First-principles data

| crystal | symmetry | theory | cell volume per atom [A^3/atom] |
|---|---|---|---|
| Rb₂Np₃O₁₀ | I4/mmm, no. 139 | r2SCAN | 15.3 |